Simulation summary

CaFeIrP2 (I-4m2), (100) surface, 7.8 Å film by PET-OMat-S (machine-learned potential) (remark: doubtful: the cells may differ in a second way, such as a distortion that only some of them made, so their differences needn't come from the stated change) => surface energy 1.2 J/m²
La5Y3Sb8 (R-3m, No. 166), substitutional Hf on the Y site, site fraction 1/6 by DFT-r2SCAN => lattice constant a 9.053 Å, lattice constant c 22.14 Å, mean distance from the doped site to its 6 nearest neighbours 3.018 Å, change in volume per atom -1.659 %
TiIrO4 (Pmn21, No. 31), neutral Ir-on-Ti antisite, pure-element reservoirs, 48-atom supercell by DFT-HSE06 (remark: doubtful: it includes the strain energy of another functional's geometry) => formation energy 7.2 eV
TiTaAl4 (Cmcm), (010) surface, 18.2 Å film by r²SCAN+SOC => work function 4.2 eV
(110) Cs2KIrF6 surface (Fm-3m, No. 225), d_slab = 9.6 Å by BLYP => ionization energy 3.6 eV
HfZrIr6B (F-43m, No. 216) by DFT-r2SCAN => density of states within about 0.4 eV of the Fermi level 0.359 states/eV per atom, energy of mixing from Zr2Ir6B and Hf2Ir6B in the Fm-3m structure 0.692 meV/atom
BaPt2Sb2 (C2/m, No. 12) by DFT-PBEsol => formation energy -0.8 eV per atom
CsAgZrF6 (P312, No. 149), neutral interstitial H atom, 27-atom simulation cell by DFT-PBEsol => calculated widest gap near the Fermi level 3.155 eV, calculated gap between filled and empty levels 0.269 eV
Rh3Ni3Cu2Al8 (P4/mmm), neutral Cu-on-Rh antisite (site 1 of 3), 32-atom cell, from the pure elements by vdW-DF2 (remark: doubtful: it includes the strain energy of another functional's geometry) => formation energy 1.3 eV
CdPbAsSb (Cc, No. 9) by SG4 => formation energy 0.2 eV per atom
chalcopyrite AgAlSe2 (I-42d), Be substituting for Al, 1 in 8 by DFT-HSE06 => calculated widest gap near the Fermi level 2.318 eV, calculated gap between filled and empty levels 0.000 eV; vs measured: undoped AgAlSe2 (chalcopyrite, I-42d): band gap = 2.55 eV
Sr3Au2Pb4 (C2/m, No. 12) by MACE-MPA-0 (machine-learned potential) => shear modulus (Hill average) 11.23 GPa, Young's modulus (Hill average) 30.08 GPa, highest zone-centre vibration of the computed cell 108.7 cm⁻¹, Poisson's ratio (Hill average) 0.339, longitudinal speed of sound in a polycrystal 2.295 km/s, transverse speed of sound in a polycrystal 1.132 km/s